Computed values

[r²SCAN] Chevrel phase CaMo6Se8: volume = 21.1 Å³ per atom
[r²SCAN] Nb-Ru-Ir-Pt compound NbRuIrPt in Pmmm, No. 47: nearest neighbours (Ir–Pt) = 2.74 Å, nearest neighbours (Nb–Ru) = 2.74 Å
[r2SCAN+rVV10] cubic rubidium hexaiodotellurate: gap slope with pressure = -142 meV/GPa, computed gap slope with log volume = 2.07 eV, computed least direct gap slope with log volume = 1.21 eV, hydrostatic bulk modulus = 14.5 GPa
[r²SCAN] Ni6Ge2Si in P-62m: unscreened plasma energy of free electrons = 3.58 eV, least unscreened plasma energy over polarisations = 3.30 eV, lowest plasmon = 19.31 eV, sunlight absorbed by an opaque piece = 44 %, daylight through a 10 nm film = 21 %, width of hyperbolic range = 0.00 eV
[r2SCAN + SOC] potassium hexahydridoplatinate (K2PtH6) in Fm-3m, No. 225: valence spin splitting = 0.00 meV, valence spin splitting coefficient α = 0.00 eV Å, conduction spin splitting = 0.00 meV, conduction spin splitting coefficient α = 0.00 eV Å
[r²SCAN] zirconium copper nitride (Zr2CuN) in Cmcm, No. 63: formation energy = -1.06 eV per atom
[r²SCAN] Ta4Ge2C in Pbam, No. 55: electrons per atom (filled shells, Ta 5d) = 4.0, band centre from the Fermi level (filled shells, Ta 5d) = -2.86 eV, electrons per atom (filled shells, Ge 4s) = 1.3, band centre from the Fermi level (filled shells, Ge 4s) = -9.55 eV, electrons per atom (filled shells, Ge 4p) = 2.9, band centre from the Fermi level (filled shells, Ge 4p) = -3.71 eV
[r2SCAN shifted to the HSE06 gap] ordered Cs0.75Li0.25F in C2/m, No. 12: refractive index at long wavelengths = 1.51, electronic permittivity = 2.29, refractive index at 589 nm = 1.52, birefringence at long wavelengths = 0.005, birefringence at 589 nm = 0.005, Abbe number = 78
[r²SCAN] Ag-Zn-In compound Ag3ZnIn in P-1, No. 2: electrons per atom (filled shells, Ag 4d) = 9.8, band centre from the Fermi level (filled shells, Ag 4d) = -5.26 eV, electrons per atom (filled shells, Zn 3d) = 10, band centre from the Fermi level (filled shells, Zn 3d) = -7.87 eV, electrons per atom (filled shells, In 5s) = 1.4, band centre from the Fermi level (filled shells, In 5s) = -6.00 eV
[r²SCAN] Y4CuAg2Zn in R-3m: field gradient's asymmetry (Zn) = 0.00, quadrupole coupling size (Zn) = 1.56 MHz, highest NQR line (Zn) = 0.468 MHz
[r²SCAN] Y2Co2Ru in C2/c: electrons per atom (filled shells, Y 4d) = 2.1, band centre from the Fermi level (filled shells, Y 4d) = -2.18 eV, electrons per atom (filled shells, Co 3d) = 7.8, band centre from the Fermi level (filled shells, Co 3d) = -2.28 eV, electrons per atom (filled shells, Ru 4d) = 7.5, band centre from the Fermi level (filled shells, Ru 4d) = -2.33 eV
[r2SCAN+rVV10] Cd3PAt3 in Pm, No. 6: energy above hull = 9 meV/atom, density = 6.40 g/cm³, formation energy with spin-orbit coupling = -0.307 eV/atom
[r²SCAN] Ba-Sr-Mg compound Ba2Sr3Mg4 in P-3m1, No. 164: electrons per atom (filled shells, Ba 5p) = 6.0, band centre from the Fermi level (filled shells, Ba 5p) = -14.23 eV
[r2SCAN+rVV10] caoxite (CaC2O4·3H2O): formation energy = -1.48 eV per atom
[r2SCAN+U] Ba2MgV2Si4O14 in P1, No. 1: distance to the next valence band of its spin = 0.44 eV, distance to the valence top of the other spin = 2.65 eV
[r²SCAN] cobalt manganese sulfide (Co8MnS8) in Fm-3m, No. 225: interband ε2 (3 eV) = 7.4, interband ε2 (5 eV) = 3.3